| formula | space group | system | theory | remark | substitution energy [eV] |
|---|---|---|---|---|---|
| As3La6Se2Te | P-1 | Se-site S, on 1 of 6 sublattice sites | HSE06 | doubtful: it includes the strain energy of another functional's geometry | -0.06 |
| Al8Mo3 | C2/m | Al-site Cd (site 2 of 4), on 1 of 24 sublattice sites | HSE06 | - | 1.80 |
| CN4NbTa4 | P3m1 | Nb-site Sb, on 1 of 4 sublattice sites | MS-B86bl | doubtful: it includes the strain energy of another functional's geometry | 5.01 |
| As4Hf2Pd4Ti | P1 | Hf-site Lu (15-fold site), on 1 of 6 sublattice sites | SevenNet-0 (machine-learned potential) | - | -0.56 |